With PBEsol on rescaled r²SCAN geometries, we obtain for an added fluorine atom in amorphous Ta50N32O18 (one amorphous cell, energetically most favourable site, Ta 2.05 Å, Ta 2.08 Å, O 2.69 Å nearby, zero-point energy excluded) (remark: not checked against measurements; a site's energy may be too low, if the glass itself settled; a cell of the glass isn't fully settled; a most stable site has a host atom moved to another place, and a lower one may have been missed; a learned potential made the glass) a solution energy at the most stable site (per atom, from F2 gas) of -4.30 eV.
Calculations on an added chlorine atom in amorphous Ru72B28 (one periodic cell, energetically preferred site, d(Ru) = 2.30, 2.30, 2.32, 2.33, 2.49, 2.85 Å, ZPE-uncorrected) with PBEsol on rescaled r²SCAN geometries (remark: not checked against measurements; a most stable site has a host atom moved to another place, and a lower one may have been missed; a learned potential made the glass) yield a solution energy at the most stable site (per atom, from Cl2 gas) of 1.89 eV.
Calculations on an added boron atom in amorphous W2N (in one cell, at the most stable site, with nearby atoms W 2.14, W 2.19, W 2.20, W 2.29, W 2.29, W 2.37, W 2.49 Å away, without zero-point energy) with PBEsol on rescaled r²SCAN geometries (remark: not checked against measurements; the glass itself settled at a site, which makes this unsure; a most stable site has a host atom moved to another place, and a lower one may have been missed; a learned potential made the glass) yield a solution energy at the most stable site (per atom, from α-rhombohedral B) of -1.32 eV.
Calculations on an added nitrogen atom in amorphous TiN (single-cell result, most stable binding site, local environment Ti 1.97, 2.01, 2.06, 2.18, 2.37 Å, without zero-point energy) with r²SCAN (remark: not checked against measurements; a most stable site has a host atom moved to another place, and a lower one may have been missed; a learned potential made the glass) yield a solution energy at the most stable site (per atom, from N2 gas) of -2.42 eV.
Calculations on an added carbon atom in amorphous W4N (ensemble average over cells, no zero-point contribution) with PBEsol on rescaled r²SCAN geometries (remark: not checked against measurements; the glass itself settled at a site, which makes this unsure; a cell of the glass isn't fully settled; a most stable site has a host atom moved to another place, and a lower one may have been missed; a learned potential made the glass) yield a solution energy at the most stable site (per atom, from diamond) of -0.93 eV.